First-principles data

Compound, Symmetry, Functional, Remark, ΔE_f [eV atom⁻¹]
ZnHgI4, P-4m2, PBE+D3(BJ), -, -0.72
Cu2NbSbO6, R-3, DFT (PBE), -, -1.45
tetragonal Ti3Ta2Al11, P4mm, PET-MAD-S 1.6 (machine-learned potential), -, -0.38
VWO5, I4mm, LAK, doubtful: it includes the strain energy of another functional's geometry, -2.30
orthorhombic Ga3AlAs3Sb, Pmm2, DFT-LDA, -, -0.27
hexagonal KYAu10, P6/mmm, DFT (PBE), doubtful: it includes the strain energy of another functional's geometry, -0.26
orthorhombic PSe2F, Amm2, DFT (PBEsol), -, -0.42
PbAl2TiO6, I-42m, SevenNet-0 (machine-learned potential), -, -2.40